Calculated properties

DFT-PBE predicts that Zn3SeTe2 (P3m1) has a mean electron effective mass of 0.08 electron masses.
GFN1-xTB (tight binding) predicts that InGa2Al3As2P4 (Cm) has a highest zone-centre vibration of the computed cell of 385.1 cm⁻¹ and an energy of mixing from InGa2Al3As6 and InGa2Al3P6 in the Cm structure of -23.95 meV/atom.
DFT-PBE gives Ta substituting for Hf in C15 HfZn2 (Fd-3m) (25% Ta) (remark: doubtful) a density of states within about 0.4 eV of the Fermi level of 0.829 states/eV per atom.
MACE-MPA-0 (machine-learned potential) predicts that HgCd2S2Se (P3m1) has a formation energy of -0.47 eV per atom.